CoNi₅Si₆ (space group Pmm2, #25), neutral nickel-on-cobalt antisite defect (Ni_Co), 48 atoms/cell by r²SCAN => mean outward displacement of first-shell atoms from the defect site 0.030 angstrom, largest displacement magnitude among host-lattice atoms 0.038 angstrom